Q: What does r²SCAN give for the (001) surface of TiFe2Pt (P4/mmm) (ending in TiPt over 2 Fe and, on the other side, ending in 2 Fe over TiPt)?
A: The surface energy γ̄ (mean of top and bottom surfaces) is 2.37 J/m^2 and the mean direction-averaged surface stress (tensile positive) is 3.1 N/m.

Task: estimate the r²SCAN result for the (221) surface of cubic Ag2O (Pn-3m) (ending in half a plane of Ag over O).
Answer: surface energy γ̄ (mean of top and bottom surfaces) 0.63 J/m^2 and mean direction-averaged surface stress (tensile positive) 0.6 N/m

Q: What does r2SCAN+rVV10 give for the (0001) surface of Bi4SnTe7 (P-3m1) (ending in Te over Bi, Te and Sn and, on the other side, ending in Te over Bi, Te and Bi)?
A: The surface energy γ̄ (mean of top and bottom surfaces) is 0.16 J/m^2, the E_cleav is 19.6 meV Å⁻² and the mean direction-averaged surface stress (tensile positive) is 0.2 N/m.

Task: estimate the r²SCAN result for MnPd7P2(101) (I4/mmm) (a half layer of Pd termination above Mn and, on the other side, a half layer of Pd termination above Pd and P).
Answer: surface energy γ̄ (mean of top and bottom surfaces) 1.40 J/m^2 and mean direction-averaged surface stress (tensile positive) 1.5 N/m

Q: What does r2SCAN+rVV10 give for CuAuAl2Te4(102) (I-4) (CuAuAl2Te3 termination above Te and, on the other side, Te termination above CuAuAl2Te3)?
A: The surface energy γ̄ (mean of top and bottom surfaces) is 0.44 J/m^2, the empty surface state depth below E_C is 0.68 eV and the mean direction-averaged surface stress (tensile positive) is 0.6 N/m.

Q: What does r²SCAN give for the (001) surface plane of Na2NbO2(AsO4) (C2/c) (a half layer of Na termination above O)?
A: The surface energy γ̄ (mean of top and bottom surfaces) is 0.69 J/m^2, the energy of occupied surface states above the valence band maximum is 0.28 eV and the mean direction-averaged surface stress (tensile positive) is 0.6 N/m.

Task: estimate the r²SCAN result for the (10-12) surface of MgZnS2 (P3m1) (ending in half a plane of Mg over S).
Answer: surface energy γ̄ (mean of top and bottom surfaces) 0.78 J/m^2, energy of occupied surface states above the valence band maximum 0.70 eV and mean direction-averaged surface stress (tensile positive) 0.3 N/m

Q: What does r²SCAN give for Hf2Ga(110) (I4/mcm) (2 Hf termination above Hf and, on the other side, Hf termination above 2 Ga)?
A: The surface energy γ̄ (mean of top and bottom surfaces) is 2.22 J/m^2 and the mean direction-averaged surface stress (tensile positive) is 1.1 N/m.

Q: What does r²SCAN give for CaPd3Ti4O12(110) (Im-3) (2 O termination above O)?
A: The surface energy γ̄ (mean of top and bottom surfaces) is 1.06 J/m^2 and the mean direction-averaged surface stress (tensile positive) is 2.3 N/m.

Q: What does r2SCAN+rVV10 give for VO3(001) (C2/m) (2 O termination above 2 V and, on the other side, O termination above O)?
A: The surface energy γ̄ (mean of top and bottom surfaces) is 0.072 J/m^2, the E_cleav is 9.0 meV Å⁻² and the mean direction-averaged surface stress (tensile positive) is 0.1 N/m.

Q: What does r²SCAN give for the (10-11) surface of MgZn3 (R-3m) (ending in Zn over 2 Zn, Zn and 2 Zn and, on the other side, ending in Mg over Zn)?
A: The surface energy γ̄ (mean of top and bottom surfaces) is 0.92 J/m^2 and the mean direction-averaged surface stress (tensile positive) is 1.9 N/m.

Task: estimate the r²SCAN result for ScFe6Sn6(10-10) (P6/mmm) (2 Sn termination above 4 Fe and, on the other side, ScFe2Sn2 termination above 2 Sn).
Answer: surface energy γ̄ (mean of top and bottom surfaces) 1.08 J/m^2 and mean direction-averaged surface stress (tensile positive) 1.0 N/m